{"formula": "LiGe2P3", "sg": "Cm, no. 8", "xc": "MS2", "density of states within about 0.4 eV of the Fermi level [states/eV per atom]": 0.125}
{"formula": "CrPSiO", "sg": "Pmc21", "case": "spins parallel", "xc": "PBEsol", "density of states within about 0.4 eV of the Fermi level [states/eV per atom]": 0.472, "spin polarisation near the Fermi level [%]": -10.10, "largest spin moment on one atom [μB]": 3.273}
{"formula": "Hf2Ti2S5Se3", "sg": "Pm", "xc": "rev-vdW-DF2", "density of states within about 0.4 eV of the Fermi level [states/eV per atom]": 0.222}
{"formula": "YSc3N2", "sg": "P63/mmc, no. 194", "case": "-2.4% (0001) biaxial strain", "xc": "SCAN+rVV10", "density of states within about 0.4 eV of the Fermi level [states/eV per atom]": 0.669}
{"formula": "Cr2IrPO8", "sg": "Cmmm, no. 65", "xc": "r²SCAN", "remark": "doubtful", "density of states within about 0.4 eV of the Fermi level [states/eV per atom]": 0.218, "spin polarisation near the Fermi level [%]": 86.47, "largest spin moment on one atom [μB]": 2.604}
{"formula": "BiSnCu", "sg": "Fddd, no. 70", "xc": "SG4", "density of states within about 0.4 eV of the Fermi level [states/eV per atom]": 0.404}
{"formula": "W6Nb7O30", "sg": "P3, no. 143", "xc": "r2SCAN+rVV10", "density of states within about 0.4 eV of the Fermi level [states/eV per atom]": 0.362}
{"formula": "Al4In2N3P3", "sg": "P3m1, no. 156", "xc": "HSE06", "density of states within about 0.4 eV of the Fermi level [states/eV per atom]": 0.029}